Ta2HfSi2C5 (P3m1) / PET-MAD-S 1.6 (machine-learned potential) / elastic constant C44: 56.75 GPa / Poisson's ratio (Hill average): 0.306 / longitudinal speed of sound in a polycrystal: 6.139 km/s / transverse speed of sound in a polycrystal: 3.248 km/s / elastic Debye temperature: 460.6 K
SrPdZn (P-6m2, hexagonal) / PET-OMat-S (machine-learned potential) / elastic constant C44: 21.13 GPa / Poisson's ratio (Hill average): 0.343 / longitudinal speed of sound in a polycrystal: 3.427 km/s / transverse speed of sound in a polycrystal: 1.675 km/s / elastic Debye temperature: 192.5 K
CdSiP2 (I-42d) / r²SCAN / elastic constant C44: 58.57 GPa / highest zone-centre vibration of the computed cell: 477.9 cm⁻¹ / Poisson's ratio (Hill average): 0.280 / longitudinal speed of sound in a polycrystal: 5.967 km/s / transverse speed of sound in a polycrystal: 3.297 km/s / elastic Debye temperature: 394.9 K [measured: Debye temperature 282 K (chalcopyrite)]
Sc2In3Ga3N8 (P3m1) / PET-MAD-S 1.6 (machine-learned potential) / elastic constant C44: 55.48 GPa / Poisson's ratio (Hill average): 0.320 / longitudinal speed of sound in a polycrystal: 6.435 km/s / transverse speed of sound in a polycrystal: 3.312 km/s / elastic Debye temperature: 461.5 K
MgTiNi2 (Fm-3m) / GGA-PBEsol / elastic constant C44: 71.15 GPa / Drude plasma energy (mean over directions): 5.059 eV / resistivity times mean free path, ρλ (mean over directions): 7.777 10⁻¹⁶ Ω m² / Poisson's ratio (Hill average): 0.331 / longitudinal speed of sound in a polycrystal: 5.955 km/s / transverse speed of sound in a polycrystal: 2.995 km/s
Zr2CTe (P63/mmc) / PET-MAD-S 1.6 (machine-learned potential) / elastic constant C44: 99.72 GPa / Poisson's ratio (Hill average): 0.219 / longitudinal speed of sound in a polycrystal: 5.811 km/s / transverse speed of sound in a polycrystal: 3.484 km/s / elastic Debye temperature: 436.8 K
MgMnNi2C (P4/mmm, tetragonal) / r²SCAN (remark: not the ground state; doubtful) / elastic constant C44: 50.36 GPa / Poisson's ratio (Hill average): 0.294 / longitudinal speed of sound in a polycrystal: 6.329 km/s / transverse speed of sound in a polycrystal: 3.417 km/s / elastic Debye temperature: 501.6 K
Ta2Sn (I4/mmm, tetragonal) / PET-OMAD-S (machine-learned potential) / elastic constant C44: 87.55 GPa / Poisson's ratio (Hill average): 0.323 / longitudinal speed of sound in a polycrystal: 4.315 km/s / transverse speed of sound in a polycrystal: 2.208 km/s / elastic Debye temperature: 277.9 K
Na2PbHgCl6 (R3, rhombohedral) / PET-MAD-S 1.6 (machine-learned potential) / elastic constant C44: 9.02 GPa / highest zone-centre vibration of the computed cell: 239.0 cm⁻¹ / Poisson's ratio (Hill average): 0.372 / longitudinal speed of sound in a polycrystal: 3.015 km/s / transverse speed of sound in a polycrystal: 1.359 km/s / elastic Debye temperature: 152.2 K
Hf4GaAlN2 (P-6m2) / PET-MAD-S 1.6 (machine-learned potential) / elastic constant C44: 127.1 GPa / Poisson's ratio (Hill average): 0.196 / longitudinal speed of sound in a polycrystal: 5.176 km/s / transverse speed of sound in a polycrystal: 3.182 km/s / elastic Debye temperature: 418.6 K
PtCuAl2 (Fm-3m, cubic) / GAM / elastic constant C44: 117.8 GPa / Poisson's ratio (Hill average): 0.342
Sc3CuAl3Si2 (P-62m, hexagonal) / MACE-MPA-0 (machine-learned potential) / elastic constant C44: 87.17 GPa / Poisson's ratio (Hill average): 0.236 / longitudinal speed of sound in a polycrystal: 7.125 km/s / transverse speed of sound in a polycrystal: 4.189 km/s / elastic Debye temperature: 540.7 K
Hg2Be3S5 (R3m) / PET-OMat-S (machine-learned potential) / elastic constant C44: 32.50 GPa / Poisson's ratio (Hill average): 0.290 / longitudinal speed of sound in a polycrystal: 4.607 km/s / transverse speed of sound in a polycrystal: 2.506 km/s / elastic Debye temperature: 313.0 K
B4N3P (P3m1, trigonal) / PET-OMat-S (machine-learned potential) / elastic constant C44: 216.9 GPa / Poisson's ratio (Hill average): 0.323 / Vickers hardness (empirical estimate): 15.74 GPa
NaLiTa2S4 (P-3m1, trigonal) / PET-MAD-S 1.6 (machine-learned potential) / elastic constant C44: 51.03 GPa / Poisson's ratio (Hill average): 0.224 / longitudinal speed of sound in a polycrystal: 4.911 km/s / transverse speed of sound in a polycrystal: 2.928 km/s / elastic Debye temperature: 377.3 K
VInSbF6 (P3, trigonal) / rVV10 / elastic constant C44: 13.81 GPa / largest spin moment on one atom: 2.282 μB / Poisson's ratio (Hill average): 0.297 / longitudinal speed of sound in a polycrystal: 2.900 km/s / transverse speed of sound in a polycrystal: 1.557 km/s / elastic Debye temperature: 203.1 K
RbCsMgCl4 (I4mm, tetragonal) / PET-OMat-S (machine-learned potential) / elastic constant C44: 5.63 GPa / Poisson's ratio (Hill average): 0.289 / longitudinal speed of sound in a polycrystal: 3.226 km/s / transverse speed of sound in a polycrystal: 1.757 km/s / elastic Debye temperature: 184.9 K
CsYSe2 (P-3m1, trigonal) / PET-OMat-S (machine-learned potential) / elastic constant C44: 15.34 GPa / Poisson's ratio (Hill average): 0.261 / longitudinal speed of sound in a polycrystal: 3.527 km/s / transverse speed of sound in a polycrystal: 2.007 km/s / elastic Debye temperature: 206.3 K
SrHfPdAs2 (I-4m2, tetragonal) / PET-OMat-S (machine-learned potential) / elastic constant C44: 7.95 GPa / Poisson's ratio (Hill average): 0.384 / longitudinal speed of sound in a polycrystal: 3.275 km/s / transverse speed of sound in a polycrystal: 1.420 km/s / elastic Debye temperature: 167.4 K
HgZn5S4Te2 (R3, rhombohedral) / PET-OMAD-S (machine-learned potential) / elastic constant C44: 21.11 GPa / Poisson's ratio (Hill average): 0.316 / longitudinal speed of sound in a polycrystal: 4.172 km/s / transverse speed of sound in a polycrystal: 2.163 km/s / elastic Debye temperature: 253.8 K
Ti3Cu4Sn2 (P-62m, hexagonal) / MACE-MPA-0 (machine-learned potential) / elastic constant C44: 58.43 GPa / Poisson's ratio (Hill average): 0.331 / longitudinal speed of sound in a polycrystal: 4.903 km/s / transverse speed of sound in a polycrystal: 2.463 km/s / elastic Debye temperature: 324.5 K
KInO2 (P-3m1) / PET-MAD-S 1.6 (machine-learned potential) / elastic constant C44: 24.56 GPa / Poisson's ratio (Hill average): 0.295 / longitudinal speed of sound in a polycrystal: 5.412 km/s / transverse speed of sound in a polycrystal: 2.917 km/s / elastic Debye temperature: 396.3 K
RbLiWO4 (I-4, tetragonal) / PET-OMat-S (machine-learned potential) / elastic constant C44: 10.87 GPa / Poisson's ratio (Hill average): 0.231 / longitudinal speed of sound in a polycrystal: 2.967 km/s / transverse speed of sound in a polycrystal: 1.754 km/s / elastic Debye temperature: 213.4 K
HgZn3SSe3 (P3m1, trigonal) / MACE-MPA-0 (machine-learned potential) / elastic constant C44: 16.67 GPa / Poisson's ratio (Hill average): 0.331 / longitudinal speed of sound in a polycrystal: 3.771 km/s / transverse speed of sound in a polycrystal: 1.894 km/s / elastic Debye temperature: 218.0 K